First-principles data

r2SCAN+rVV10 with HSE06 band edges predicts that oxygen incorporated on the arsenic sublattice in InZnAsTe (R3m) has a unpaired electrons (charge +1) of 0.00, a unpaired electrons (charge 0) of 1 and a unpaired electrons (charge -1) of 0.00.
r2SCAN with HSE06 band edges gives a native sodium interstitial in Na<sub>8</sub>GeAs<sub>4</sub> (Fd-3m) (remark: further charges may be stable) a unpaired electrons (charge +1) of 0.00 and a unpaired electrons (charge 0) of 1.
r2SCAN with HSE06 band edges predicts that antisite sulfur on the cadmium sublattice in magnesium cadmium sulfide Mg<sub>2</sub>CdS<sub>3</sub> (Fdd2) has a unpaired electrons (charge +2) of 0.00, a unpaired electrons (charge +1) of 1, a unpaired electrons (charge 0) of 0.00, a unpaired electrons (charge -1) of 1 and a unpaired electrons (charge -2) of 0.00.
r2SCAN with HSE06 band edges predicts that nitrogen incorporated on the oxygen sublattice in magnesium hafnium oxide MgHf<sub>2</sub>O<sub>5</sub> (Cmcm) (Wyckoff site 8f, x = 0, y = 0.31, z = 0.07) (remark: further charges may be stable) has a unpaired electrons (charge +3) of 0.00, a unpaired electrons (charge +2) of 1, a unpaired electrons (charge 0) of 1 and a unpaired electrons (charge -1) of 0.00.
r2SCAN+rVV10 with HSE06 band edges predicts that lithium incorporated on the magnesium sublattice in Cd<sub>2</sub>Mg<sub>2</sub>TeSe<sub>3</sub> (C2) (remark: further charges may be stable) has a unpaired electrons (charge 0) of 1 and a unpaired electrons (charge -1) of 0.00.
r2SCAN with HSE06 band edges predicts that a vacancy on the oxygen sublattice in barium zinc niobate (Ba<sub>3</sub>ZnNb<sub>2</sub>O<sub>9</sub>) (P-3m1) (6i site at (0.17, 0.83, 0.68)) (remark: further charges may be stable) has a unpaired electrons (charge +2) of 0.00, a unpaired electrons (charge +1) of 1 and a unpaired electrons (charge 0) of 0.00.
r2SCAN+rVV10 with HSE06 band edges gives a vacancy on the oxygen sublattice in cesium peroxide (Cs<sub>2</sub>O<sub>2</sub>) (Immm) a unpaired electrons (charge 0) of 0.00 and a unpaired electrons (charge -1) of 1.
r2SCAN with HSE06 band edges predicts that Mg on Li's site in β-Li3PO4 (Pmn21) (site 2a at 0 0.16 0) has a unpaired electrons (charge +1) of 0.00, a unpaired electrons (charge 0) of 1 and a unpaired electrons (charge -1) of 0.00.
r2SCAN with HSE06 band edges gives silicon incorporated on the gallium sublattice in GaPSeS<sub>3</sub> (P1) a unpaired electrons (charge +1) of 0.00, a unpaired electrons (charge 0) of 1 and a unpaired electrons (charge -1) of 0.00.
r2SCAN with HSE06 band edges predicts that S on As's site in MgAs2 (I4122) has a unpaired electrons (charge +1) of 0.00, a unpaired electrons (charge 0) of 1 and a unpaired electrons (charge -1) of 0.00.
r2SCAN with HSE06 band edges predicts that carbon incorporated on the nitrogen sublattice in strontium tantalum nitride Sr<sub>2</sub>TaN<sub>3</sub> (Cmc2<sub>1</sub>) (position 4a, x/a = 0, y/b = 0.39, z/c = 0.13) has a unpaired electrons (charge +1) of 0.00, a unpaired electrons (charge 0) of 1 and a unpaired electrons (charge -1) of 0.00.
r2SCAN with HSE06 band edges gives a vacancy on the calcium sublattice in strontium calcium oxide SrCaO<sub>2</sub> (I4<sub>1</sub>/amd) a unpaired electrons (charge -1) of 1 and a unpaired electrons (charge -2) of 0.00.
r2SCAN with HSE06 band edges predicts that antisite calcium on the hafnium sublattice in calcium hafnium oxide Ca<sub>2</sub>HfO<sub>4</sub> (Pbam) (remark: further charges may be stable) has a unpaired electrons (charge -1) of 1 and a unpaired electrons (charge -2) of 0.00.
r2SCAN with HSE06 band edges gives Mg on Al's site in AlAsO4 (P3121) (remark: further charges may be stable) a unpaired electrons (charge 0) of 1 and a unpaired electrons (charge -1) of 0.00.
r2SCAN with HSE06 band edges predicts that an interstitial copper atom in monoclinic zirconia (P2<sub>1</sub>/c) (remark: further charges may be stable) has a unpaired electrons (charge +3) of 0.00, a unpaired electrons (charge +2) of 1, a unpaired electrons (charge +1) of 0.00 and a unpaired electrons (charge -1) of 0.00.
r2SCAN with HSE06 band edges gives lithium incorporated on the strontium sublattice in strontium stannate (SrSnO<sub>3</sub>) (Imma) (remark: The perfect crystal gains by a distortion that a defect or a carrier set off in another calculation, so it is probably unstable at 0 K, and these numbers are for the undistorted form) a unpaired electrons (charge +2) of 1, a unpaired electrons (charge +1) of 0.00, a unpaired electrons (charge 0) of 1 and a unpaired electrons (charge -1) of 0.00.
r2SCAN with HSE06 band edges gives a vacancy on the vanadium sublattice in zircon scandium vanadate (remark: further charges may be stable) a unpaired electrons (charge +3) of 2, a unpaired electrons (charge +2) of 1, a unpaired electrons (charge +1) of 0.00, a unpaired electrons (charge -1) of 0.00, a unpaired electrons (charge -2) of 1 and a unpaired electrons (charge -3) of 0.00.
r2SCAN with HSE06 band edges predicts that W on Si's site in Si2ON2 (Cmc21) has a unpaired electrons (charge +2) of 0.00, a unpaired electrons (charge +1) of 1, a unpaired electrons (charge 0) of 2, a unpaired electrons (charge -1) of 1, a unpaired electrons (charge -2) of 0.00 and a unpaired electrons (charge -3) of 1.
r2SCAN with HSE06 band edges predicts that a native oxygen interstitial in calcium magnesium oxide Ca<sub>2</sub>MgO<sub>3</sub> (P-3m1) (remark: further charges may be stable) has a unpaired electrons (charge +1) of 1, a unpaired electrons (charge 0) of 0.00 and a unpaired electrons (charge -2) of 0.00.
r2SCAN with HSE06 band edges predicts that a vacancy on the lithium sublattice in LiZn(CO<sub>3</sub>)(OH) (Pmn2<sub>1</sub>) (remark: further charges may be stable) has a unpaired electrons (charge 0) of 1 and a unpaired electrons (charge -1) of 0.00.
r2SCAN+rVV10 with HSE06 band edges gives a vacancy on the boron sublattice in boron disulfide (BS<sub>2</sub>) (P2<sub>1</sub>/c) (on the 4e position, fractional coordinates 0.02, 0.13, 0.25) a unpaired electrons (charge +1) of 0.00, a unpaired electrons (charge 0) of 1 and a unpaired electrons (charge -1) of 0.00.
r2SCAN with HSE06 band edges predicts that barium incorporated on the cesium sublattice in cesium lithium titanium oxide Cs<sub>3</sub>LiTi<sub>7</sub>O<sub>16</sub> (P1) (position 1a, x/a = 0.69, y/b = 0.32, z/c = 1.02) (remark: further charges may be stable) has a unpaired electrons (charge +1) of 0.00 and a unpaired electrons (charge 0) of 1.
r2SCAN with HSE06 band edges gives lithium incorporated on the zinc sublattice in barium lanthanum zinc oxide BaLa<sub>2</sub>ZnO<sub>5</sub> (I4/mcm) a unpaired electrons (charge +1) of 0.00, a unpaired electrons (charge 0) of 1 and a unpaired electrons (charge -1) of 0.00.
r2SCAN with HSE06 band edges gives phosphorus incorporated on the nitrogen sublattice in cesium tetraazidopalladate(II) (Cs<sub>2</sub>Pd(N<sub>3</sub>)<sub>4</sub>) (P2<sub>1</sub>/c) (on the 4e position, fractional coordinates 0.16, 0.68, 0.63) (remark: further charges may be stable) a unpaired electrons (charge +1) of 1 and a unpaired electrons (charge 0) of 0.00.
r2SCAN with HSE06 band edges predicts that In on Ag's site in Ag2InGaO4 (P-3m1) (remark: further charges may be stable) has a unpaired electrons (charge +2) of 0.00, a unpaired electrons (charge +1) of 1 and a unpaired electrons (charge 0) of 0.00.
r2SCAN+rVV10 with HSE06 band edges predicts that antimony incorporated on the tin sublattice in magnesium beryllium tin arsenide MgBeSn<sub>2</sub>As<sub>4</sub> (I-4) (Wyckoff site 2b, x = 0, y = 0, z = 0.5) has a unpaired electrons (charge +1) of 0.00 and a unpaired electrons (charge 0) of 1.
r2SCAN with HSE06 band edges predicts that nitrogen incorporated on the oxygen sublattice in PbSb2O6-type calcium metaantimonate (P-31m) (remark: further charges may be stable) has a unpaired electrons (charge 0) of 1 and a unpaired electrons (charge -1) of 0.00.
r2SCAN with HSE06 band edges gives Sb on Ge's site in titanite-type CaGe2O5 (C2/c) (site 4a at 0 0 0) a unpaired electrons (charge +1) of 0.00, a unpaired electrons (charge 0) of 1 and a unpaired electrons (charge -1) of 0.00.
r2SCAN+rVV10 with HSE06 band edges predicts that interstitial Br in K2SeBr6 (P4/mnc) has a unpaired electrons (charge +1) of 0.00, a unpaired electrons (charge 0) of 1 and a unpaired electrons (charge -1) of 0.00.
r2SCAN with HSE06 band edges predicts that zirconium incorporated on the yttrium sublattice in Y<sub>2</sub>OS<sub>2</sub> (P2<sub>1</sub>/c) (on the 4e position, fractional coordinates 0.08, 0.14, 0.32) (remark: further charges may be stable) has a unpaired electrons (charge +1) of 0.00 and a unpaired electrons (charge 0) of 1.
r2SCAN with HSE06 band edges gives a vacancy on the zinc sublattice in magnesium zinc oxide MgZnO<sub>2</sub> (P3m1) (remark: further charges may be stable) a unpaired electrons (charge +2) of 2, a unpaired electrons (charge -1) of 1 and a unpaired electrons (charge -2) of 0.00.
r2SCAN with HSE06 band edges predicts that interstitial S in AgCu2PS4 (Pmn21) has a unpaired electrons (charge +1) of 1, a unpaired electrons (charge 0) of 0.00 and a unpaired electrons (charge -2) of 0.00.